DFT results

Calculations on Rb4ZrTiSb4 in I222 with HSE06 yield an energy of mixing from Rb2TiSb2 and Rb2ZrSb2 in the Ibam structure of 3.207 meV/atom.